Crystal  Symmetry  Functional  Result
MgHf5Pd6  Immm  DFT (r2SCAN)  worst-axis resistivity scaling figure of merit ρ_0 × λ 23.6 ×10⁻¹⁶ Ω m²
Ti3CuN  Cmcm  DFT (r2SCAN)  worst-axis resistivity scaling figure of merit ρ_0 × λ 23.2 ×10⁻¹⁶ Ω m²
ordered FeRu2Ga0.5Al0.5  P4/mmm  DFT (r2SCAN)  worst-axis resistivity scaling figure of merit ρ_0 × λ 14.2 ×10⁻¹⁶ Ω m²
GdGa2  P6/mmm  DFT (r2SCAN)  worst-axis resistivity scaling figure of merit ρ_0 × λ 20.5 ×10⁻¹⁶ Ω m²
Pd2Zn3Al  C2/c  DFT (r2SCAN)  worst-axis resistivity scaling figure of merit ρ_0 × λ 18.1 ×10⁻¹⁶ Ω m²
Ta2V2Mo3  C2/m  DFT (r2SCAN)  worst-axis resistivity scaling figure of merit ρ_0 × λ 8.94 ×10⁻¹⁶ Ω m²
HfZr5  Cmmm  DFT (r2SCAN)  worst-axis resistivity scaling figure of merit ρ_0 × λ 8.89 ×10⁻¹⁶ Ω m²
Ca2RuGa6  P-3m1  DFT (r2SCAN)  worst-axis resistivity scaling figure of merit ρ_0 × λ 23.4 ×10⁻¹⁶ Ω m²
Ba2Mg3Ag  R-3m  DFT (r2SCAN)  worst-axis resistivity scaling figure of merit ρ_0 × λ 20.7 ×10⁻¹⁶ Ω m²
NiRhVS4  Imma  DFT (r2SCAN)  worst-axis resistivity scaling figure of merit ρ_0 × λ 35.1 ×10⁻¹⁶ Ω m²; spin polarization P of the electric current 47 %
YWB3  P21/m  DFT (r2SCAN)  worst-axis resistivity scaling figure of merit ρ_0 × λ 22.9 ×10⁻¹⁶ Ω m²
W2Ru3Ga  P4/mmm  DFT (r2SCAN)  worst-axis resistivity scaling figure of merit ρ_0 × λ 13.9 ×10⁻¹⁶ Ω m²